Computed values

* clean m-HfO2(-111), Cl atom (bonded to 2 Hf of the surface) of the adsorbed product of the step SiCl4 → SiCl3* + Cl*, θ = 0.76 nm⁻²: r²SCAN on r²SCAN+rVV10 geometries (remark: the product may have lower forms) net Bader charge of the chlorine atom in the ground state -0.70 e, Bader charge of Cl with the core hole (hole charge included) 0.02 e, extra electrons in the adsorbate's Bader volumes with the core hole relative to the ground state (overestimate of charge transfer) 0.24
* Si0.5Ge0.5(100)-(2×1), with one Cl on each dimer atom, surface Cl atom (bonded to Ge, and to Al of the adsorbate; 0.1 Å above the adsorbate-free surface's top heavy atom) beside reacted AlMe3 (split into C2H6AlCl (with Cl from the slab, on Cl) and CH3 (on Si)), coverage 0.82 per nm²: r²SCAN on r²SCAN+rVV10 geometries (remark: one random arrangement of the alloy; other products may be lower) net Bader charge of the chlorine atom in the ground state -0.63 e, Bader charge of Cl with the core hole (hole charge included) -0.01 e
* bare Al(111) slab, Cl atom (bonded to Mo) of intact adsorbed MoCl5, θ = 0.91 nm⁻²: r²SCAN on r²SCAN+rVV10 geometries (remark: may be in another magnetic state) net Bader charge of the chlorine atom in the ground state -0.49 e
* bare W(110), Cl atom (in Cl3W; bonded to W, and to W of the surface; one of 2 alike) of the adsorbed product of the step WCl4* → WCl3* + Cl* (earlier: WCl5 dissociates at its bond to Cl), coverage 0.88 per nm²: r²SCAN on r²SCAN+rVV10 geometries (remark: the product may have lower forms) net Bader charge of the chlorine atom in the ground state -0.60 e, Bader charge of Cl with the core hole (hole charge included) -0.06 e, extra electrons in the adsorbate's Bader volumes with the core hole relative to the ground state (overestimate of charge transfer) 0.74, spread of initial-state Cl 2p3/2 binding-energy shifts over like sites (maximum minus minimum) 0.33 eV